C1 Hf4 N3 (P-3m1), (10-10) surface plane, 8.2 Å film by hybrid DFT (HSE06) (remark: doubtful: it includes the strain energy of another functional's geometry) -> E_surf 2.4 J/m^2
I1 K1 O6 Pt1 (P312), (11-20) surface plane, 10.4 Å film by hybrid DFT (HSE06) -> E_surf 1.2 J/m^2
Fe1 Ru1 Sn1 Zr1 (F-43m), (110) surface plane, 4.4 Å film by DFT (r2SCAN) -> E_surf 1.6 J/m^2
Hf1 N1 Zr4 (P-1), (110) surface plane, 3.7 Å film by hybrid DFT (HSE06) (remark: doubtful: it includes the strain energy of another functional's geometry) -> E_surf 2.0 J/m^2
Al1 Ga2 Sr2 (C2/m), (010) surface plane, 4.6 Å film by SOGGA (remark: doubtful: it includes the strain energy of another functional's geometry) -> E_surf 0.8 J/m^2
ordered In₀.₈Al₀.₂N (Cm), (010) surface plane, 3.4 Å film by DFT (r2SCAN) -> E_surf 1.3 J/m^2
Ni3Fe (P63/mmc), (0001) surface, 8.0 Å film by SCAN+rVV10 (remark: doubtful: it includes the strain energy of another functional's geometry) -> E_surf 2.5 J/m^2
ordered In₀.₈Ga₀.₂P (I-4), (100) surface plane, 18.3 Å film by hybrid DFT (HSE06) -> E_surf 1.0 J/m^2
Ag3Cu2 (P4mm), (110) surface, 4.0 Å film by EAM (force field) -> E_surf 1.1 J/m^2
MnPt2Sn4 (R-3m), (10-11) surface, 11.1 Å film by PET-OMat-S (machine-learned potential) -> E_surf 0.7 J/m^2
Mg2C3 (Pnnm), (100) surface, 15.8 Å film by PET-OMat-S (machine-learned potential) -> E_surf 1.3 J/m^2
ZrCu2Ga (Fm-3m), (110) surface, 6.5 Å film by HISS (remark: doubtful: it includes the strain energy of another functional's geometry) -> E_surf 1.8 J/m^2